## Zn$_8$Pd (I4/mmm), substitutional Mg on the Zn site (next to 2 Pd and 10 Zn), 1 out of 24
DFT (PBEsol) results
DOS within ~0.4 eV of E$_F$: 0.274 states/eV per atom

## Y$_3$Mg$_8$Ca (P3m1), substitutional Ti on the Y site (next to 3 Ca, 12 Mg and 1 Y), 1 out of 9
r2SCAN+D3(BJ)-ATM results
DOS within ~0.4 eV of E$_F$: 0.860 states/eV per atom
spin polarisation near the Fermi level: 2.23 %
highest spin magnetic moment among all atomic sites: 2.141 Bohr magnetons

## In$_4$Cu$_4$Pd$_4$Zr$_3$Hf (P$\bar{4}$3m)
r2SCAN meta-GGA results
DOS within ~0.4 eV of E$_F$: 0.400 states/eV per atom
ΔH$_{mix}$ relative to ZrPdCuIn (F$\bar{4}$3m) and HfPdCuIn (F$\bar{4}$3m): -0.613 meV atom⁻¹

## L10 NiFe (P4/mmm), Cr substituting for Fe, 1 in 16
DFT (PBEsol) results
remark: doubtful
DOS within ~0.4 eV of E$_F$: 0.828 states/eV per atom
spin polarisation near the Fermi level: -26.26 %
M$_{tot}$ per cell: 44.84 Bohr magnetons
highest spin magnetic moment among all atomic sites: 2.600 Bohr magnetons

## Ba2MgAg7 (P-4m2), neutral Mg-on-Ba antisite, 30-atom cell
HSE06 hybrid DFT results
DOS within ~0.4 eV of E$_F$: 0.336 states/eV per atom

## Nb5S2 (I4/mmm)
DFT (PBEsol) results
DOS within ~0.4 eV of E$_F$: 0.664 states/eV per atom

## Co$_3$VSi$_5$ (I$\bar{4}$m2)
r2SCAN+rVV10 results
DOS within ~0.4 eV of E$_F$: 0.341 states/eV per atom

## Ag$_2$BaGe$_2$ (I4/mmm)
vdW-DF3-opt2 results
DOS within ~0.4 eV of E$_F$: 0.373 states/eV per atom